formula, space group, system, functional, HSE06 migration barrier of interstitial Cu along the lowest-energy path [eV]
Lu2Mg3O6, No. 70, "ion: Cu, by: interstitial, directions: 1", "a search for hops corrected in HSE06 (with a learned potential, which alone relaxed some or all structures)", 4.36